Relaxed structures from a DFT study of the reaction O-TaCl4* + H2O → O-TaCl3(OH)* + HCl (co-reactant's ligand exchange; following O-H* + TaCl5 → O-TaCl4* + HCl; the grafted Ta is bonded to one O of the surface; one surface proton has also moved) on amorphous Ta2O5 with 4.7 OH per nm²

They can include metastable forms, forms that only their symmetry keeps from distorting, and reference structures, such as a clean host or a free molecule. Many lattices were held, and may come from another functional. Learned potentials proposed many of the starting structures, and made any amorphous part.

A slab (4 Cl, 11 H, 66 O and 25 Ta atoms), relaxed in r2SCAN+rVV10 with the first 49 atoms held:
106
Lattice="11.1278 0 0 -0.443 11.4116 0 0 0 27.5" pbc="T T F"
H 3.724 9.519 6
H 2.882 7.387 6.176
O 2.842 9.295 6.318
O 2.924 6.495 6.567
H 0.595 9.244 6.573
H 1.854 0.684 7.546
O 0.745 9.534 7.479
H 6.773 5.905 7.679
O 9.882 7.999 7.74
O 7.698 6.181 7.752
O 4.599 10.291 7.785
O 2.536 0.328 8.125
O 4.84 5.154 8.054
Ta 2.679 9.712 8.248
Ta 3.183 6.081 8.387
O 7.596 0.341 8.471
O 9.711 10.951 8.577
H 5.228 4.593 8.747
O 1.61 5.16 8.701
O 10.525 2.332 8.774
O 10.202 5.142 8.752
Ta 9.133 6.652 8.841
O 3.209 7.957 8.753
Ta 5.841 0.005 9.033
O 1.934 2.64 8.963
Ta 10.502 9.309 9.037
O 4.866 1.625 9.154
Ta 9.224 1.087 9.33
Ta 0.371 3.85 9.551
O 7.918 2.576 9.663
O 1.227 9.525 9.707
Ta 3.028 1.444 9.814
O 8.508 8.423 9.819
O 3.427 10.754 9.916
O -0.254 7.551 10.129
O 3.652 5.793 10.381
O 8.093 5.995 10.474
O 5.946 4.169 10.618
O 5.814 10.594 10.649
Ta 7.89 4.029 10.814
O 9.86 3.814 10.904
O 9.649 0.663 11.041
O 5.704 8.032 10.97
O 10.435 9.963 11.014
O 1.763 1.004 11.234
O 3.557 2.826 11.165
O 1.224 3.877 11.188
Ta 7.494 7.897 11.373
O 2.809 8.551 11.393
Ta 4.317 4.607 11.558
Ta 0.804 8.398 11.577
Ta 4.357 9.543 11.572
Ta -0.199 11.405 12.208
O -0.07 2.028 12.55
O 1.322 6.783 12.494
O 7.72 9.395 12.479
O 3.771 11.217 12.491
O 7.985 3.498 12.586
Ta 1.916 2.746 12.716
O 1.019 9.993 12.698
O 10.266 8.074 12.77
O 2.896 4.641 12.931
O 5.377 5.498 12.901
Ta 10.008 3.573 13
O 9.935 5.424 12.958
O 7.706 6.82 13.002
O 4.843 9.047 13.351
O 3.531 2.341 13.693
O 9.746 11.083 13.717
O 1.609 0.897 13.751
O 0.746 3.937 13.815
Ta 3.458 0.408 14.059
Ta 1.764 5.82 14.136
Ta 9.663 6.953 14.106
Ta 8.251 10.122 14.18
O 6.741 11.323 14.174
Ta 6.497 5.955 14.331
O 2.867 7.329 14.607
O 9.346 3.152 14.764
O 0.134 6.505 14.998
O 8.691 8.443 14.952
O 2.88 10.121 14.97
Ta 4.091 8.655 15.091
O 8.323 5.657 15.158
O 5.65 7.295 15.19
O 6.257 4.293 15.301
O 4.849 0.877 15.364
O 2.577 4.931 15.629
H 3.184 4.19 15.709
Ta 6.524 0.288 15.938
Ta 7.969 3.732 15.921
O 7.954 10.642 16.147
O 7.34 1.986 16.335
O 5.249 9.879 16.264
H 8.012 9.953 16.838
O 3.857 8.176 17.079
H 3.414 7.422 17.49
O 8.519 4.256 17.63
O 5.974 11.338 17.941
H 8.565 5.127 18.039
Cl 7.01 8.329 18.1
Ta 4.928 9.504 18.338
Cl 3.001 10.809 18.291
H 6.735 0.413 18.713
Cl 4.088 7.805 19.759
Cl 5.591 10.369 20.453

A slab (4 Cl, 11 H, 66 O and 25 Ta atoms), relaxed in r2SCAN+rVV10 with the first 49 atoms held:
106
Lattice="11.1278 0 0 -0.443 11.4116 0 0 0 27.5" pbc="T T F"
H 3.724 9.519 6
H 2.882 7.387 6.176
O 2.842 9.295 6.318
O 2.924 6.495 6.567
H 0.595 9.244 6.573
H 1.854 0.684 7.546
O 0.745 9.534 7.479
H 6.773 5.905 7.679
O 9.882 7.999 7.74
O 7.698 6.181 7.752
O 4.599 10.291 7.785
O 2.536 0.328 8.125
O 4.84 5.154 8.054
Ta 2.679 9.712 8.248
Ta 3.183 6.081 8.387
O 7.596 0.341 8.471
O 9.711 10.951 8.577
H 5.228 4.593 8.747
O 1.61 5.16 8.701
O 10.525 2.332 8.774
O 10.202 5.142 8.752
Ta 9.133 6.652 8.841
O 3.209 7.957 8.753
Ta 5.841 0.005 9.033
O 1.934 2.64 8.963
Ta 10.502 9.309 9.037
O 4.866 1.625 9.154
Ta 9.224 1.087 9.33
Ta 0.371 3.85 9.551
O 7.918 2.576 9.663
O 1.227 9.525 9.707
Ta 3.028 1.444 9.814
O 8.508 8.423 9.819
O 3.427 10.754 9.916
O -0.254 7.551 10.129
O 3.652 5.793 10.381
O 8.093 5.995 10.474
O 5.946 4.169 10.618
O 5.814 10.594 10.649
Ta 7.89 4.029 10.814
O 9.86 3.814 10.904
O 9.649 0.663 11.041
O 5.704 8.032 10.97
O 10.435 9.963 11.014
O 1.763 1.004 11.234
O 3.557 2.826 11.165
O 1.224 3.877 11.188
Ta 7.494 7.897 11.373
O 2.809 8.551 11.393
Ta 4.333 4.61 11.549
Ta 0.806 8.422 11.553
Ta 4.369 9.533 11.609
Ta -0.2 11.405 12.214
O 1.203 6.758 12.39
O 7.673 9.411 12.508
O 3.761 11.232 12.509
O -0.044 2.025 12.56
O 8.011 3.51 12.588
Ta 1.953 2.719 12.717
O 10.161 8.119 12.738
O 0.975 9.978 12.741
O 2.93 4.596 12.944
O 5.392 5.5 12.879
Ta 10.049 3.587 12.98
O 9.958 5.442 12.957
O 7.698 6.857 13.019
O 4.841 9.044 13.334
O 3.569 2.309 13.696
O 9.657 11.148 13.683
O 1.633 0.876 13.76
O 0.794 3.934 13.823
Ta 1.797 5.847 14.008
Ta 3.485 0.396 14.095
Ta 9.677 6.966 14.084
O 3.089 7.182 14.167
Ta 8.162 10.211 14.151
O 7.205 0.015 14.258
Ta 6.487 5.952 14.334
O 9.417 3.212 14.751
O 0.181 6.627 14.879
O 2.889 10.086 14.981
O 8.338 5.708 15.143
O 8.772 8.531 15.126
Ta 4.006 8.557 15.135
O 5.651 7.274 15.218
O 6.291 4.31 15.311
O 4.827 0.816 15.504
O 2.367 5.286 15.802
Ta 8.026 3.769 15.903
Ta 6.514 0.33 16.11
O 5.394 9.747 16.078
O 7.428 2.018 16.243
O 7.97 10.566 16.229
H 1.873 4.664 16.344
Cl -0.039 10.082 16.451
O 3.351 7.812 16.737
H 3.008 6.899 16.79
H 5.874 9.209 16.754
Ta 9.043 9.237 17.122
O 8.595 4.307 17.6
Cl 10.137 7.205 17.688
H 8.904 5.199 17.836
Cl 7.095 8.084 17.899
O 6.424 0.156 17.983
H 6.56 11.292 18.701
Cl 9.119 10.407 19.106

A slab (4 Cl, 11 H, 66 O and 25 Ta atoms), relaxed in r2SCAN+rVV10 with the first 49 atoms held:
106
Lattice="11.1278 0 0 -0.443 11.4116 0 0 0 27.5" pbc="T T F"
H 3.724 9.519 6
H 2.882 7.387 6.176
O 2.842 9.295 6.318
O 2.924 6.495 6.567
H 0.595 9.244 6.573
H 1.854 0.684 7.546
O 0.745 9.534 7.479
H 6.773 5.905 7.679
O 9.882 7.999 7.74
O 7.698 6.181 7.752
O 4.599 10.291 7.785
O 2.536 0.328 8.125
O 4.84 5.154 8.054
Ta 2.679 9.712 8.248
Ta 3.183 6.081 8.387
O 7.596 0.341 8.471
O 9.711 10.951 8.577
H 5.228 4.593 8.747
O 1.61 5.16 8.701
O 10.525 2.332 8.774
O 10.202 5.142 8.752
Ta 9.133 6.652 8.841
O 3.209 7.957 8.753
Ta 5.841 0.005 9.033
O 1.934 2.64 8.963
Ta 10.502 9.309 9.037
O 4.866 1.625 9.154
Ta 9.224 1.087 9.33
Ta 0.371 3.85 9.551
O 7.918 2.576 9.663
O 1.227 9.525 9.707
Ta 3.028 1.444 9.814
O 8.508 8.423 9.819
O 3.427 10.754 9.916
O -0.254 7.551 10.129
O 3.652 5.793 10.381
O 8.093 5.995 10.474
O 5.946 4.169 10.618
O 5.814 10.594 10.649
Ta 7.89 4.029 10.814
O 9.86 3.814 10.904
O 9.649 0.663 11.041
O 5.704 8.032 10.97
O 10.435 9.963 11.014
O 1.763 1.004 11.234
O 3.557 2.826 11.165
O 1.224 3.877 11.188
Ta 7.494 7.897 11.373
O 2.809 8.551 11.393
Ta 4.334 4.598 11.54
Ta 0.8 8.469 11.558
Ta 4.373 9.523 11.561
Ta 0.209 0.011 12.241
O 7.67 9.401 12.478
O 3.813 11.185 12.509
O -0.055 2.032 12.595
O 7.97 3.578 12.593
O 1.293 6.834 12.58
Ta 1.937 2.704 12.729
O 1.016 10.002 12.702
O 5.408 5.491 12.842
O 10.264 8.069 12.757
Ta 9.986 3.583 13.049
O 2.951 4.636 13.013
O 7.737 6.814 13.009
O 10.02 5.426 13.057
O 4.86 8.939 13.278
O 3.573 2.291 13.66
O 9.704 11.011 13.665
O 1.65 0.864 13.762
O 0.815 3.92 13.868
Ta 1.766 5.796 14.047
Ta 3.525 0.372 14.084
Ta 9.576 7.041 14.115
O 7.355 0.265 14.165
Ta 8.103 10.209 14.185
Ta 6.55 5.806 14.302
O 3.05 7.138 14.582
O 9.28 3.119 14.722
O 3.028 10.028 14.936
O 8.671 8.516 14.97
O 0.063 6.583 15.102
Ta 4.214 8.54 15.065
O 6.384 4.12 15.189
O 8.359 5.661 15.168
O 5.658 7.048 15.242
O 4.936 0.8 15.366
O 6.13 9.629 15.377
Ta 6.665 0.414 16.012
O 1.956 5.338 16.032
Ta 8.036 3.792 16.078
H 6.468 9.111 16.124
O 8.203 10.956 16.138
O 7.414 2.057 16.569
H 8.515 10.427 16.88
O 4.419 8.7 17.012
Cl 10.59 3.947 17.098
Ta 0.659 6.082 17.103
Cl 1.418 8.297 17.214
H 3.652 8.435 17.542
O 5.747 11.015 17.643
O 7.751 4.619 17.733
H 5.25 10.17 17.699
Cl 9.661 7.028 17.787
H 8.302 5.31 18.139
Cl 1.543 5.577 19.148

A slab (4 Cl, 11 H, 66 O and 25 Ta atoms), relaxed in r2SCAN+rVV10 with the first 49 atoms held:
106
Lattice="11.1278 0 0 -0.443 11.4116 0 0 0 27.5" pbc="T T F"
H 3.724 9.519 6
H 2.882 7.387 6.176
O 2.842 9.295 6.318
O 2.924 6.495 6.567
H 0.595 9.244 6.573
H 1.854 0.684 7.546
O 0.745 9.534 7.479
H 6.773 5.905 7.679
O 9.882 7.999 7.74
O 7.698 6.181 7.752
O 4.599 10.292 7.785
O 2.536 0.328 8.125
O 4.84 5.154 8.054
Ta 2.679 9.712 8.248
Ta 3.183 6.081 8.387
O 7.596 0.341 8.471
O 9.711 10.951 8.577
H 5.228 4.592 8.747
O 1.61 5.16 8.701
O 10.525 2.332 8.774
O 10.202 5.142 8.752
Ta 9.133 6.652 8.841
O 3.209 7.957 8.753
Ta 5.841 0.005 9.033
O 1.934 2.64 8.963
Ta 10.502 9.309 9.037
O 4.866 1.625 9.154
Ta 9.224 1.087 9.33
Ta 0.372 3.85 9.551
O 7.918 2.576 9.663
O 1.227 9.526 9.707
Ta 3.028 1.444 9.814
O 8.508 8.423 9.819
O 3.427 10.754 9.916
O -0.254 7.551 10.128
O 3.652 5.792 10.381
O 8.093 5.994 10.474
O 5.946 4.169 10.618
O 5.814 10.594 10.649
Ta 7.89 4.029 10.814
O 9.86 3.814 10.904
O 9.649 0.663 11.041
O 5.704 8.032 10.97
O 10.435 9.963 11.014
O 1.763 1.004 11.234
O 3.557 2.826 11.165
O 1.224 3.877 11.188
Ta 7.494 7.897 11.373
O 2.809 8.551 11.393
Ta 0.799 8.468 11.546
Ta 4.333 4.618 11.56
Ta 4.372 9.512 11.583
Ta 0.205 0.019 12.232
O 1.331 6.786 12.44
O -0.047 2.04 12.53
O 7.718 9.385 12.479
O 3.792 11.132 12.546
O 8.009 3.541 12.599
Ta 1.957 2.7 12.707
O 1.022 10.023 12.69
O 5.382 5.564 12.849
O 10.304 8.074 12.77
Ta 10.043 3.596 12.992
O 2.937 4.581 12.977
O 10.027 5.438 12.965
O 7.739 6.814 12.987
O 4.796 8.886 13.339
O 3.553 2.219 13.652
O 9.691 11.109 13.699
O 1.57 0.872 13.784
O 0.807 3.897 13.861
Ta 1.716 5.847 13.985
Ta 3.41 0.297 14.095
Ta 9.65 6.986 14.116
Ta 8.177 10.159 14.197
O 6.688 11.286 14.205
Ta 6.521 5.918 14.316
O 3 6.999 14.641
O 9.421 3.124 14.744
O 2.831 9.946 14.941
O 0.157 6.568 14.962
O 8.668 8.456 14.956
O 8.345 5.625 15.121
Ta 4.145 8.576 15.122
O 6.261 4.231 15.171
O 5.658 7.165 15.29
O 4.69 0.743 15.475
Ta 7.96 3.643 15.834
O 2.274 4.766 15.868
H 2.016 3.847 15.999
O 5.347 9.733 16.002
Ta 6.404 0.177 16.072
O 7.299 1.938 16.128
O 7.947 10.681 16.19
H 3.04 4.965 16.446
H 8.157 10.049 16.887
O 3.589 7.968 17.066
O 8.449 4.122 17.583
Cl 4.628 5.133 17.916
O 6.287 0.166 17.961
H 8.137 3.749 18.413
Ta 4.283 7.408 18.601
Cl 6.594 7.577 18.625
H 5.509 10.901 18.567
Cl 4.199 9.442 19.776
Cl 2.614 6.616 19.974

A slab (4 Cl, 13 H, 67 O and 25 Ta atoms), relaxed in r2SCAN+rVV10 with the first 49 atoms held:
109
Lattice="11.1278 0 0 -0.443 11.4116 0 0 0 27.5" pbc="T T F"
H 3.724 9.519 6
H 2.882 7.387 6.176
O 2.842 9.295 6.318
O 2.924 6.495 6.567
H 0.595 9.244 6.573
H 1.854 0.684 7.546
O 0.745 9.534 7.479
H 6.773 5.905 7.679
O 9.882 7.999 7.74
O 7.698 6.181 7.752
O 4.599 10.292 7.785
O 2.536 0.328 8.125
O 4.84 5.154 8.054
Ta 2.679 9.712 8.248
Ta 3.183 6.081 8.387
O 7.596 0.341 8.471
O 9.711 10.951 8.577
H 5.228 4.592 8.747
O 1.61 5.16 8.701
O 10.525 2.332 8.774
O 10.202 5.142 8.752
Ta 9.133 6.652 8.841
O 3.209 7.957 8.753
Ta 5.841 0.005 9.033
O 1.934 2.64 8.963
Ta 10.502 9.309 9.037
O 4.866 1.625 9.154
Ta 9.224 1.087 9.33
Ta 0.372 3.85 9.551
O 7.918 2.576 9.663
O 1.227 9.526 9.707
Ta 3.028 1.444 9.814
O 8.508 8.423 9.819
O 3.427 10.754 9.916
O -0.254 7.551 10.128
O 3.652 5.792 10.381
O 8.093 5.994 10.474
O 5.946 4.169 10.618
O 5.814 10.594 10.649
Ta 7.89 4.029 10.814
O 9.86 3.814 10.904
O 9.649 0.663 11.041
O 5.704 8.032 10.97
O 10.435 9.963 11.014
O 1.763 1.004 11.234
O 3.557 2.826 11.165
O 1.224 3.877 11.188
Ta 7.494 7.897 11.373
O 2.809 8.551 11.393
Ta 0.801 8.468 11.545
Ta 4.332 4.617 11.559
Ta 4.373 9.511 11.584
Ta 0.208 0.018 12.231
O 1.329 6.785 12.439
O -0.046 2.038 12.533
O 7.713 9.386 12.483
O 3.793 11.139 12.543
O 8.009 3.539 12.598
Ta 1.956 2.702 12.707
O 1.023 10.022 12.69
O 10.302 8.074 12.768
O 5.383 5.558 12.851
Ta 10.042 3.595 12.991
O 2.934 4.585 12.975
O 10.023 5.436 12.968
O 7.738 6.814 12.99
O 4.791 8.888 13.335
O 3.551 2.229 13.658
O 9.699 11.103 13.702
O 1.576 0.871 13.782
O 0.807 3.898 13.861
Ta 1.715 5.851 13.986
Ta 3.418 0.303 14.094
Ta 9.649 6.989 14.116
Ta 8.179 10.164 14.197
O 6.714 11.323 14.204
Ta 6.52 5.916 14.317
O 2.99 7.011 14.645
O 9.418 3.119 14.742
O 2.839 9.958 14.945
O 0.155 6.569 14.962
O 8.667 8.456 14.956
O 8.344 5.625 15.13
Ta 4.146 8.578 15.13
O 6.262 4.228 15.177
O 5.652 7.164 15.281
O 4.704 0.756 15.469
Ta 7.964 3.646 15.835
O 2.286 4.767 15.863
H 2.09 3.828 15.956
O 5.37 9.746 15.965
Ta 6.413 0.182 16.067
O 7.32 1.942 16.163
O 7.951 10.669 16.195
H 3.039 4.989 16.451
H 8.12 9.997 16.866
O 3.642 8.01 17.072
O 8.439 4.135 17.596
O 6.27 0.153 17.961
Cl 4.579 5.168 17.962
H 8.237 3.587 18.361
Cl 6.505 7.773 18.512
H 5.499 10.871 18.549
Ta 4.171 7.45 18.681
Cl 2.151 6.716 19.596
Cl 3.999 9.489 19.827
H 5.853 6.298 20.639
O 4.924 6.551 20.714
H 4.422 5.763 20.959

A slab (4 Cl, 13 H, 67 O and 25 Ta atoms), relaxed in r2SCAN+rVV10 with the first 49 atoms held:
109
Lattice="11.1278 0 0 -0.443 11.4116 0 0 0 27.5" pbc="T T F"
H 3.724 9.519 6
H 2.882 7.387 6.176
O 2.842 9.295 6.318
O 2.924 6.495 6.567
H 0.595 9.244 6.573
H 1.854 0.684 7.546
O 0.745 9.534 7.479
H 6.773 5.905 7.679
O 9.882 7.999 7.74
O 7.698 6.181 7.752
O 4.599 10.292 7.785
O 2.536 0.328 8.125
O 4.84 5.154 8.054
Ta 2.679 9.712 8.248
Ta 3.183 6.081 8.387
O 7.596 0.341 8.471
O 9.711 10.951 8.577
H 5.228 4.592 8.747
O 1.61 5.16 8.701
O 10.525 2.332 8.774
O 10.202 5.142 8.752
Ta 9.133 6.652 8.841
O 3.209 7.957 8.753
Ta 5.841 0.005 9.033
O 1.934 2.64 8.963
Ta 10.502 9.309 9.037
O 4.866 1.625 9.154
Ta 9.224 1.087 9.33
Ta 0.372 3.85 9.551
O 7.918 2.576 9.663
O 1.227 9.526 9.707
Ta 3.028 1.444 9.814
O 8.508 8.423 9.819
O 3.427 10.754 9.916
O -0.254 7.551 10.128
O 3.652 5.792 10.381
O 8.093 5.994 10.474
O 5.946 4.169 10.618
O 5.814 10.594 10.649
Ta 7.89 4.029 10.814
O 9.86 3.814 10.904
O 9.649 0.663 11.041
O 5.704 8.032 10.97
O 10.435 9.963 11.014
O 1.763 1.004 11.234
O 3.557 2.826 11.165
O 1.224 3.877 11.188
Ta 7.494 7.897 11.373
O 2.809 8.551 11.393
Ta 4.333 4.621 11.559
Ta 0.798 8.462 11.552
Ta 4.37 9.518 11.572
Ta 0.203 0.019 12.231
O -0.054 2.041 12.536
O 1.331 6.788 12.46
O 7.727 9.386 12.476
O 3.793 11.132 12.536
O 8.01 3.522 12.596
Ta 1.954 2.704 12.707
O 1.017 10.021 12.69
O 5.367 5.603 12.833
O 10.301 8.068 12.779
Ta 10.032 3.591 13.006
O 2.934 4.581 12.973
O 10.009 5.434 12.971
O 7.73 6.822 12.993
O 4.813 8.893 13.332
O 3.552 2.218 13.643
O 9.683 11.113 13.697
O 1.565 0.871 13.782
O 0.801 3.899 13.863
Ta 1.73 5.84 14.004
Ta 3.406 0.297 14.085
Ta 9.651 6.976 14.125
Ta 8.178 10.151 14.199
O 6.661 11.24 14.21
Ta 6.506 5.931 14.308
O 3.012 6.999 14.644
O 9.412 3.153 14.774
O 2.838 9.943 14.902
O 0.157 6.556 14.974
O 8.674 8.456 14.965
O 6.257 4.192 15.061
O 8.315 5.639 15.127
Ta 4.162 8.575 15.1
O 5.634 7.147 15.324
O 4.682 0.728 15.474
Ta 7.906 3.642 15.823
O 2.343 4.743 15.846
H 2.007 3.852 15.995
O 5.337 9.707 16.034
Ta 6.393 0.169 16.071
O 7.271 1.915 16.104
O 7.955 10.699 16.185
H 3.153 4.854 16.414
H 8.224 10.103 16.892
O 3.336 8.14 17.022
O 8.264 4.14 17.599
Cl 4.684 4.716 17.824
O 6.262 0.136 17.971
H 7.555 4.239 18.25
Cl 0.944 9.808 18.256
H 5.443 10.867 18.537
Cl 1.016 6.45 18.618
Ta 2.523 8.17 18.576
H 4.106 5.907 18.875
O 3.777 6.752 19.498
H 4.552 7.097 19.957
Cl 3.729 9.565 20.03

A slab (4 Cl, 13 H, 67 O and 25 Ta atoms), relaxed in r2SCAN+rVV10 with the first 49 atoms held:
109
Lattice="11.1278 0 0 -0.443 11.4116 0 0 0 27.5" pbc="T T F"
H 3.724 9.519 6
H 2.882 7.387 6.176
O 2.842 9.295 6.318
O 2.924 6.495 6.567
H 0.595 9.244 6.573
H 1.854 0.684 7.546
O 0.745 9.534 7.479
H 6.773 5.905 7.679
O 9.882 7.999 7.74
O 7.698 6.181 7.752
O 4.599 10.292 7.785
O 2.536 0.328 8.125
O 4.84 5.154 8.054
Ta 2.679 9.712 8.248
Ta 3.183 6.081 8.387
O 7.596 0.341 8.471
O 9.711 10.951 8.577
H 5.228 4.592 8.747
O 1.61 5.16 8.701
O 10.525 2.332 8.774
O 10.202 5.142 8.752
Ta 9.133 6.652 8.841
O 3.209 7.957 8.753
Ta 5.841 0.005 9.033
O 1.934 2.64 8.963
Ta 10.502 9.309 9.037
O 4.866 1.625 9.154
Ta 9.224 1.087 9.33
Ta 0.372 3.85 9.551
O 7.918 2.576 9.663
O 1.227 9.526 9.707
Ta 3.028 1.444 9.814
O 8.508 8.423 9.819
O 3.427 10.754 9.916
O -0.254 7.551 10.128
O 3.652 5.792 10.381
O 8.093 5.994 10.474
O 5.946 4.169 10.618
O 5.814 10.594 10.649
Ta 7.89 4.029 10.814
O 9.86 3.814 10.904
O 9.649 0.663 11.041
O 5.704 8.032 10.97
O 10.435 9.963 11.014
O 1.763 1.004 11.234
O 3.557 2.826 11.165
O 1.224 3.877 11.188
Ta 7.494 7.897 11.373
O 2.809 8.551 11.393
Ta 4.334 4.621 11.56
Ta 0.798 8.461 11.552
Ta 4.37 9.517 11.573
Ta 0.202 0.02 12.232
O -0.054 2.042 12.534
O 1.332 6.785 12.458
O 7.729 9.386 12.473
O 3.79 11.129 12.536
O 8.01 3.523 12.595
Ta 1.954 2.702 12.707
O 1.019 10.022 12.689
O 5.366 5.606 12.832
O 10.304 8.069 12.781
Ta 10.033 3.591 13.006
O 2.936 4.577 12.974
O 10.01 5.434 12.969
O 7.731 6.822 12.991
O 4.814 8.893 13.334
O 3.55 2.211 13.642
O 9.681 11.113 13.696
O 1.56 0.869 13.782
O 0.802 3.898 13.862
Ta 1.731 5.838 14.002
Ta 3.399 0.29 14.084
Ta 9.653 6.975 14.124
Ta 8.176 10.149 14.198
O 6.655 11.232 14.206
Ta 6.506 5.933 14.307
O 3.018 6.995 14.634
O 9.415 3.156 14.774
O 2.835 9.936 14.903
O 0.159 6.556 14.973
O 8.669 8.452 14.962
O 6.254 4.193 15.057
O 8.315 5.636 15.124
Ta 4.162 8.571 15.1
O 5.638 7.148 15.326
O 4.675 0.721 15.473
Ta 7.903 3.638 15.817
O 2.345 4.748 15.85
H 1.995 3.866 16.018
O 5.33 9.704 16.043
Ta 6.387 0.165 16.068
O 7.271 1.909 16.081
O 7.948 10.69 16.186
H 3.153 4.861 16.421
H 8.204 10.082 16.887
O 3.329 8.121 17.017
O 8.243 4.13 17.599
Cl 4.693 4.72 17.837
O 6.262 0.159 17.967
H 7.522 4.238 18.235
Cl 0.928 9.767 18.262
H 5.431 10.906 18.545
Ta 2.537 8.158 18.58
Cl 1.058 6.415 18.664
H 4.143 5.92 18.892
O 3.82 6.771 19.51
H 4.604 7.139 19.937
Cl 3.745 9.592 19.996

A slab (4 Cl, 13 H, 67 O and 25 Ta atoms), relaxed in r2SCAN+rVV10 with the first 49 atoms held:
109
Lattice="11.1278 0 0 -0.443 11.4116 0 0 0 27.5" pbc="T T F"
H 3.724 9.519 6
H 2.882 7.387 6.176
O 2.842 9.295 6.318
O 2.924 6.495 6.567
H 0.595 9.244 6.573
H 1.854 0.684 7.546
O 0.745 9.534 7.479
H 6.773 5.905 7.679
O 9.882 7.999 7.74
O 7.698 6.181 7.752
O 4.599 10.292 7.785
O 2.536 0.328 8.125
O 4.84 5.154 8.054
Ta 2.679 9.712 8.248
Ta 3.183 6.081 8.387
O 7.596 0.341 8.471
O 9.711 10.951 8.577
H 5.228 4.592 8.747
O 1.61 5.16 8.701
O 10.525 2.332 8.774
O 10.202 5.142 8.752
Ta 9.133 6.652 8.841
O 3.209 7.957 8.753
Ta 5.841 0.005 9.033
O 1.934 2.64 8.963
Ta 10.502 9.309 9.037
O 4.866 1.625 9.154
Ta 9.224 1.087 9.33
Ta 0.372 3.85 9.551
O 7.918 2.576 9.663
O 1.227 9.526 9.707
Ta 3.028 1.444 9.814
O 8.508 8.423 9.819
O 3.427 10.754 9.916
O -0.254 7.551 10.128
O 3.652 5.792 10.381
O 8.093 5.994 10.474
O 5.946 4.169 10.618
O 5.814 10.594 10.649
Ta 7.89 4.029 10.814
O 9.86 3.814 10.904
O 9.649 0.663 11.041
O 5.704 8.032 10.97
O 10.435 9.963 11.014
O 1.763 1.004 11.234
O 3.557 2.826 11.165
O 1.224 3.877 11.188
Ta 7.494 7.897 11.373
O 2.809 8.551 11.393
Ta 0.801 8.46 11.549
Ta 4.336 4.619 11.557
Ta 4.369 9.524 11.585
Ta 0.214 0.014 12.229
O 1.333 6.773 12.445
O -0.055 2.036 12.535
O 7.73 9.387 12.477
O 3.8 11.177 12.537
O 8.002 3.526 12.593
Ta 1.938 2.708 12.704
O 1.022 10.012 12.687
O 10.315 8.07 12.787
O 2.927 4.598 12.944
O 5.378 5.556 12.865
Ta 10.037 3.598 12.992
O 9.982 5.442 12.959
O 7.724 6.826 13.003
O 4.791 8.921 13.343
O 1.593 0.868 13.75
O 9.708 11.103 13.701
O 3.509 2.301 13.752
O 0.793 3.918 13.824
Ta 1.741 5.852 13.995
Ta 3.439 0.333 14.1
Ta 9.657 6.975 14.125
Ta 8.195 10.155 14.197
O 6.71 11.286 14.212
Ta 6.507 5.932 14.333
O 2.97 7.068 14.642
O 9.416 3.141 14.746
O 2.853 10.007 14.936
O 0.165 6.519 14.969
O 8.675 8.452 14.962
O 8.332 5.641 15.14
Ta 4.154 8.606 15.14
O 6.259 4.24 15.185
H 3.121 3.778 15.281
O 5.618 7.164 15.316
O 4.745 0.775 15.465
O 2.65 4.554 15.639
Ta 7.969 3.661 15.849
O 5.369 9.744 16.02
Ta 6.437 0.189 16.08
O 7.324 1.953 16.156
O 7.984 10.704 16.187
H 3.2 4.888 16.373
H 8.247 10.105 16.894
O 3.402 8.157 17.029
O 8.467 4.145 17.594
O 6.294 0.177 17.973
Cl 4.762 4.704 18.052
Cl 1.218 6.219 18.297
H 8.203 3.719 18.414
Cl 0.782 9.514 18.542
H 5.41 10.952 18.55
Ta 2.585 8.062 18.6
H 4.254 5.637 18.893
O 3.67 6.835 19.703
Cl 3.781 9.718 19.832
H 4.354 7.226 20.258
